DFT results

When Ti (P63/mmc) is measured, the work function is 4.3 eV (typical literature value). According to PBEsol, the (10-10) surface of alpha-Ti (P63/mmc) (5.1 Å film) has a work function Φ of 4.04 eV.